DFT results

r²SCAN+rVV10 and r²SCAN gives AgAlSnTe4 (space group I-4) a Frohlich constant for electrons of 0.333, a binding energy of the electron polaron of 6.6 meV, an electron effective mass including polaronic renormalisation of 0.39 m₀, a Fröhlich α (holes) of 0.363, a polaronic binding energy of a hole of 7.2 meV and a h⁺ polaron eff. mass of 0.48 m₀. r2SCAN gives SrZn2P2 (space group P-3m1) a Frohlich constant for electrons of 0.616, a binding energy of the electron polaron of 23 meV, an electron effective mass including polaronic renormalisation of 0.39 m₀, a Fröhlich α (holes) of 0.536, a polaronic binding energy of a hole of 20 meV and a h⁺ polaron eff. mass of 0.40 m₀. r2SCAN predicts that SrAgSeF (space group P4/nmm) has a Frohlich constant for electrons of 1.74, a binding energy of the electron polaron of 45 meV, an electron effective mass including polaronic renormalisation of 0.42 m₀, a Fröhlich α (holes) of 3.73, a polaronic binding energy of a hole of 103 meV and a mean longitudinal optical phonon energy of 25 meV. r2SCAN predicts that BaMgAsF (space group P4/nmm) has a Frohlich constant for electrons of 1.75, a binding energy of the electron polaron of 49 meV, an electron effective mass including polaronic renormalisation of 0.64 m₀ and a mean longitudinal optical phonon energy of 27 meV. r²SCAN+rVV10 and r²SCAN gives Janus SnSeS (space group P3m1) a Frohlich constant for electrons of 0.737, a binding energy of the electron polaron of 23 meV, an electron effective mass including polaronic renormalisation of 0.43 m₀ and a mean longitudinal optical phonon energy of 30 meV. r2SCAN gives BaSnTeO6 (space group P312) a Frohlich constant for electrons of 2.48, a binding energy of the electron polaron of 123 meV, an electron effective mass including polaronic renormalisation of 0.76 m₀ and a mean longitudinal optical phonon energy of 48 meV. r2SCAN gives HoMoB4 (space group Pbam) a Frohlich constant for electrons of 0.085, a binding energy of the electron polaron of 2.3 meV, an electron effective mass including polaronic renormalisation of 0.48 m₀ and a mean longitudinal optical phonon energy of 27 meV. r2SCAN gives 2H delafossite silver indium oxide a Frohlich constant for electrons of 0.657, a binding energy of the electron polaron of 42 meV, an electron effective mass including polaronic renormalisation of 0.36 m₀ and a mean longitudinal optical phonon energy of 64 meV. r2SCAN gives SbO2F (space group C2/c) a Frohlich constant for electrons of 2.04, a binding energy of the electron polaron of 126 meV, an electron effective mass including polaronic renormalisation of 0.77 m₀, a Fröhlich α (holes) of 7.80 and a mean longitudinal optical phonon energy of 60 meV. r²SCAN+rVV10 and r²SCAN gives potassium hexachlorotellurate (K2TeCl6) (space group P21/c) a Frohlich constant for electrons of 3.56, a binding energy of the electron polaron of 104 meV, an electron effective mass including polaronic renormalisation of 2.1 m₀, a Fröhlich α (holes) of 6.39 and a mean longitudinal optical phonon energy of 28 meV. r²SCAN+rVV10 and r²SCAN gives rock-salt rubidium hydride (space group Fm-3m) a Frohlich constant for electrons of 1.98, a binding energy of the electron polaron of 193 meV, an electron effective mass including polaronic renormalisation of 0.72 m₀, a Fröhlich α (holes) of 3.05, a polaronic binding energy of a hole of 302 meV and a h⁺ polaron eff. mass of 2.3 m₀. r2SCAN gives caesium zirconate (Cs2ZrO3) (space group Cmcm) a Frohlich constant for electrons of 4.58, a binding energy of the electron polaron of 163 meV, an electron effective mass including polaronic renormalisation of 3.3 m₀ and a mean longitudinal optical phonon energy of 33 meV.